Simulation summary

When the coincidence interface of Si-terminated NiSi2(111) with N-terminated TiN(111) (surface cell ratio 7:12, misorientation 10.9°, ε1 = -2.8% and ε2 = -2.8% in TiN) is calculated with RPBE (remark: not checked against measurements; an idealized interface; a lower structure may exist), the cleavage work within the NiSi2 film or substrate, leaving its interfacial layer attached is 1.88 J/m2.